Simulation summary

compound, case, functional, remark, ²⁷Al isotropic hyperfine coupling constant [MHz], b(²⁷Al) = (A_∥ − A_iso)/2 [MHz]
2H-aluminum nitride, "Ge–Y defect pair (GeAl–YAl), charge 0, spin 1/2, about C1 symmetry, nucleus: Al with 4 N at 1.87 to 1.89 Å, 3.17 Å from the atom with the most spin", PBEsol on HSE06 geometries, this charge is never the stable one; the isotropic part lacks core polarization, 32.0, 2.07